Calculations on the (100) surface of ZrGa3 [I4/mmm] (9.7 Å film) with r2SCAN+rVV10 (remark: doubtful: it includes the strain energy of another functional's geometry) yield a surface energy of 1.84 J/m².